Computed values

Formula	Space group	Method	Remark	Result	lab value
MgVPt2	#123	r2SCAN meta-GGA	-	largest atomic magnetic moment 1.56 Bohr magnetons; μ_0M_s 0.00 T; abs(P(EF)) 0.0 %; magnetic energy difference ΔE = E_other − EFM (lowest-energy other order) -81 meV per magnetic atom	-
MnAs2	#58	r2SCAN meta-GGA	-	largest atomic magnetic moment 3.26 Bohr magnetons; μ_0M_s 0.00 T; abs(P(EF)) 0.0 %; magnetic energy difference ΔE = E_other − EFM (lowest-energy other order) -34 meV per magnetic atom	-
manganese(IV) fluoride	#96	r2SCAN+U	-	largest atomic magnetic moment 2.35 Bohr magnetons; μ_0M_s 0.00 T; magnetic energy difference ΔE = E_other − EFM (lowest-energy other order) -4 meV per magnetic atom	-
Ba2Rh2I	P63/mmc	r2SCAN meta-GGA	the magnetic order is undecided	largest atomic magnetic moment 0.59 Bohr magnetons; μ_0M_s 0.08 T; abs(P(EF)) 88 %; magnetic energy difference ΔE = E_other − EFM (lowest-energy other order) 0.0 meV per magnetic atom	-
CrTh2N3	#71	r2SCAN meta-GGA	-	largest atomic magnetic moment 2.22 Bohr magnetons; μ_0M_s 0.00 T; abs(P(EF)) 0.0 %; magnetic energy difference ΔE = E_other − EFM (lowest-energy other order) -269 meV per magnetic atom	-
ScCrS3	#161	r2SCAN+rVV10	-	largest atomic magnetic moment 2.75 Bohr magnetons; μ_0M_s 0.37 T; magnetic energy difference ΔE = E_other − EFM (lowest-energy other order) 6.4 meV per magnetic atom	-
FePd2H2	#139	r2SCAN meta-GGA	-	largest atomic magnetic moment 3.42 Bohr magnetons; μ_0M_s 0.00 T; abs(P(EF)) 0.0 %; magnetic energy difference ΔE = E_other − EFM (lowest-energy other order) -26 meV per magnetic atom	-
cubic perovskite thallium manganese trichloride	-	r2SCAN+U+rVV10	-	largest atomic magnetic moment 4.42 Bohr magnetons; μ_0M_s 0.00 T; magnetic energy difference ΔE = E_other − EFM (lowest-energy other order) -49 meV per magnetic atom	TlMnCl3 (phase not stated): ordered moment = 4.7 μB (for Mn, 77 K)
KCo2In9	#191	r2SCAN meta-GGA	-	largest atomic magnetic moment 0.66 Bohr magnetons; μ_0M_s 0.00 T; abs(P(EF)) 0.0 %; magnetic energy difference ΔE = E_other − EFM (lowest-energy other order) -6 meV per magnetic atom	-
NbPtAl2	#225	DFT (PBE)	-	largest atomic magnetic moment 0.85 Bohr magnetons; μ_0M_s 0.26 T; abs(P(EF)) 42 %; magnetic energy difference ΔE = E_other − EFM (lowest-energy other order) 3 meV per magnetic atom	-
Ta2HSe4	#160	r2SCAN meta-GGA	the magnetic order is undecided	largest atomic magnetic moment 0.38 Bohr magnetons; μ_0M_s 0.06 T; abs(P(EF)) 40 %; magnetic energy difference ΔE = E_other − EFM (lowest-energy other order) 0.0 meV per magnetic atom	-
cobalt distannide	#140	r2SCAN meta-GGA	-	largest atomic magnetic moment 0.59 Bohr magnetons; μ_0M_s 0.00 T; abs(P(EF)) 0.0 %; magnetic energy difference ΔE = E_other − EFM (lowest-energy other order) -18 meV per magnetic atom	-
CoNiBe2	#26	r2SCAN meta-GGA	-	largest atomic magnetic moment 1.46 Bohr magnetons; μ_0M_s 0.00 T; abs(P(EF)) 0.0 %; magnetic energy difference ΔE = E_other − EFM (lowest-energy other order) -41 meV per magnetic atom	-